DFT results

At the r2SCAN+rVV10 level, the (112) surface of Ca5Ag2Sb (space group I4/mcm) shows a surface energy of 0.74 J/m2.
According to r²SCAN, the (102) surface of Mo3Ta2Mg2N8 (space group Cmcm, #63) (remark: may be polar) has a surface energy of 2.50 J/m2.